Compound; Symmetry; Case; Theory; Remark; Result
Ru-Co compound RuCo; Cmmm; -; MACE-MPA-0 (machine-learned potential); -; formation enthalpy 0.39 eV atom⁻¹
manganese aluminum telluride MnAl2Te4; Fmm2; -2.4% biaxial strain in the (001) plane; PBEsol; -; "cell length a 8.113 angstrom; unit-cell edge length b 8.138 angstrom; c-axis length 12.48 angstrom; ρ_calc 4.991 g/cm3; mean distance to the closest neighbouring atom 2.629 angstrom; minimum first-shell distance around Te 2.623 angstrom"
calcium silver arsenide CaAgAs; P-62m; +0.8% biaxial strain in the (0001) plane; PBE; -; lowest zone-center optical phonon frequency (negative if imaginary) 68.24 1/cm
lithium vanadium niobium oxide Li2VNbO6; R-3; on the lattice of Li2TaNbO6; LDA; -; "mean distance to the closest neighbouring atom 1.930 angstrom; average nearest-neighbor distance at the 6-coordinate V site 1.881 angstrom"
Ge7Si5; P3m1; -1.5% biaxial strain in the (10-10) plane; PBE; -; "elastic strain energy 5.656 meV per atom; average in-plane stress (σxx + σyy)/2 (tensile > 0) -2.707 GPa"
iron zirconium silicide Fe2ZrSi2; I4/mmm; -1.2% biaxial strain in the (001) plane; rev-vdW-DF2; -; V/N 13.6 Å³ per atom
Ge2BiGa3Se8; C222; -; PET-OMAD-S (machine-learned potential); without LO-TO splitting; highest Γ-point phonon frequency 247 1/cm
titanium tungsten niobium silicide TiW2NbSi4; Pmm2; -; revTPSS; -; theoretical band gap Eg 0.00 eV
indium aluminum oxide InAlO3; P63/mmc; on the lattice of InGaO3; PBEsol; -; "elastic constant C33 255.1 GPa; elastic constant C44 103.8 GPa; polycrystalline Poisson's ratio ν (Hill average) 0.268; longitudinal sound speed in the polycrystalline material 6.971 km/s; polycrystalline shear wave velocity 3.925 km/s; θD from the mean sound velocity 574.7 K"
Ge2CO2; -; sheet, +3% biaxial strain in its plane; PET-MAD-S 1.6 (machine-learned potential); -; "elastic strain energy 17.74 meV per atom; mean in-plane stress (σxx + σyy)/2 (negative in compression) 4.573 N/m"
RuFeBr6; -; sheet; PBE; doubtful; work function φ 5.81 eV
PbSrZrSnO6; F-43m; on the lattice of BaSrZrSnO6; r2SCAN; -; "mean distance to the closest neighbouring atom 2.229 angstrom; average nearest-neighbor distance at the 12-coordinate Pb site 2.924 angstrom"